Crystal  Case  Functional  Remark  Electronic energy change of the reaction, ΔE [eV]  Free energy change of the reaction at 200 °C, 1 bar of each gas [eV]  Free energy change of the reaction at 300 °C, 1 bar of each gas [eV]  Free energy change of the reaction at 400 °C, 1 bar of each gas [eV]
reaction Ru(acac)2(CO)2(g) + 3/2 CH3OH(g) → Ru(s) + Hacac(g) + 3 CH3CHO(g) + 5/2 CO(g)  Hacac: acetylacetone (enol), acac: acetylacetonate  optB88-vdW//rev-vdW-DF2  this method missed its lab check, putting depositions too far uphill  3.76  0.18  -0.48  -1.13
reaction 4 Zn(C2H5)2(g) + MoBr4(g) → Mo(s) + 4 Zn(C2H5)Br(g) + 4 C2H4(g) + 2 H2(g)  -  r2SCAN+rVV10//rev-vdW-DF2  this method missed its lab check, putting depositions too far uphill  0.37  -3.34  -4.00  -4.65